First-principles data

Within r2SCAN+rVV10, orthorhombic BaMg2Se3 in Cmcm, #63 is found to have a crystal density of 4.56 g/cm^3, an energy above the convex hull of competing phases of 49 meV per atom and an atomisation energy per atom of 4.06 eV atom⁻¹.
rhombohedral B6O in R-3m, #166 was studied in DFT (r2SCAN), where its crystal density equals 2.62 g/cm^3, its energy above the convex hull of competing phases equals -41 meV per atom and its atomisation energy per atom equals 6.47 eV atom⁻¹. In the lab, it shows a density of 2.64 g/cm³ (B4C type, powder).
Within DFT (r2SCAN), PtCu3 in Pm-3m is found to have a crystal density of 12.81 g/cm^3, an energy above the convex hull of competing phases of -21 meV per atom, an atomisation energy per atom of 4.50 eV atom⁻¹ and a total DOS at the Fermi energy of 0.39 per eV per atom.
Within r2SCAN+rVV10, monoclinic Hg2Zn2TeS3 in C2, #5 is found to have a crystal density of 6.48 g/cm^3, an energy above the convex hull of competing phases of 88 meV per atom and an atomisation energy per atom of 2.57 eV atom⁻¹.
orthorhombic Cd2ZnSe3 in Cmc2_1, #36 was studied in r2SCAN+rVV10, where its crystal density equals 5.56 g/cm^3, its energy above the convex hull of competing phases equals 3 meV per atom and its atomisation energy per atom equals 2.82 eV atom⁻¹.
monoclinic Ag2GeSeS2 in Cc, #9 was studied in DFT (r2SCAN), where its crystal density equals 5.16 g/cm^3, its energy above the convex hull of competing phases equals 21 meV per atom and its atomisation energy per atom equals 3.28 eV atom⁻¹.
Within r2SCAN+U, tetragonal Na5GdMo4O16 in I4_1/a, #88 is found to have a crystal density of 4.08 g/cm^3 and an energy above the convex hull of competing phases of 0 meV per atom.
orthorhombic Sc4AsS2 in Cmcm, #63 was studied in DFT (r2SCAN), where its crystal density equals 3.94 g/cm^3, its energy above the convex hull of competing phases equals 11 meV per atom, its atomisation energy per atom equals 5.23 eV atom⁻¹ and its total DOS at the Fermi energy equals 0.54 per eV per atom.
Within DFT (r2SCAN), tetragonal Sc3Rh4Cu in P4/mmm, #123 is found to have a crystal density of 8.20 g/cm^3, an energy above the convex hull of competing phases of 30 meV per atom, an atomisation energy per atom of 5.53 eV atom⁻¹ and a total DOS at the Fermi energy of 0.42 per eV per atom.
Within DFT (r2SCAN), ZrCoH3 in Cmcm is found to have a crystal density of 6.37 g/cm^3, an energy above the convex hull of competing phases of -62 meV per atom, an atomisation energy per atom of 3.93 eV atom⁻¹ and a total DOS at the Fermi energy of 0.20 per eV per atom. In the lab, ZrCoH3 (Cmcm) shows a density of 6.5 g/cm³.
SrSi2B2O8 in Pnma was studied in DFT (r2SCAN), where its crystal density equals 3.37 g/cm^3, its energy above the convex hull of competing phases equals -14 meV per atom and its atomisation energy per atom equals 6.56 eV atom⁻¹.
hexagonal ErMgTl in P-62m, #189 was studied in DFT (r2SCAN), where its crystal density equals 8.92 g/cm^3, its energy above the convex hull of competing phases equals -116 meV per atom and its total DOS at the Fermi energy equals 0.11 per eV per atom.
SbAs3Te6 in P21/m was studied in r2SCAN+rVV10, where its crystal density equals 5.88 g/cm^3, its energy above the convex hull of competing phases equals 31 meV per atom and its atomisation energy per atom equals 2.69 eV atom⁻¹.
Within DFT (r2SCAN), monoclinic Cu2InS3 in Cc, #9 is found to have a crystal density of 4.72 g/cm^3, an energy above the convex hull of competing phases of -4 meV per atom, an atomisation energy per atom of 3.71 eV atom⁻¹ and a total DOS at the Fermi energy of 0.49 per eV per atom.
orthorhombic Th3Te4 in Cmmm, #65 was studied in DFT (r2SCAN), where its crystal density equals 8.17 g/cm^3, its energy above the convex hull of competing phases equals 30 meV per atom, its atomisation energy per atom equals 5.16 eV atom⁻¹ and its total DOS at the Fermi energy equals 0.67 per eV per atom.
Within DFT (r2SCAN), Ti4CuO2 in Cmcm is found to have a crystal density of 5.69 g/cm^3, an energy above the convex hull of competing phases of 50 meV per atom, an atomisation energy per atom of 5.71 eV atom⁻¹ and a total DOS at the Fermi energy of 0.55 per eV per atom.